DFT results

Compound	Case	Method	Remark	Band position (harmonic approximation) [cm-1]	Harmonic wavenumber ν̃ of the deuterated analogue (D instead of H) [cm-1]
(110)-oriented silicon with hydrogen surface termination outside the reaction site	band of the Si-Si stretch of SiH3 bonded to Si (mixed with the motion of the slab's own bonds; Si-Si stretch of SiH2 bonded to two Si; one mode per cell) at the reacting site after the step Si2H6(g) → Si2H5* + H* (at two bonded surface atoms (bare Si and bare Si)), 1.3 nm² cell	r2SCAN+rVV10	the product may have lower forms; less sure, as it couples to atoms that were held	382	339